Calculated properties

Mn2Co2SiGe (P-6m2, #187), SL with (m, n) = (1, 1)
functional: r²SCAN
remark: doubtful
orbital magnetic moment μL of the most magnetic species: 0.005 μB